Calculated properties

Formula; Theory; Remark; Hopping diffusion barrier in the easiest direction [eV]
single manganese atom on the (0001) face of ruthenium; RPBE; the same calculation in r2SCAN+rVV10 missed its lab check on barriers; 0.157
individual Ru adatom on Cu(111) in the presence of 0.25 ML of coadsorbed S; r2SCAN+rVV10; "not checked against measurements; functionals disagree on its spin; the added element's arrangement is assumed"; 0.624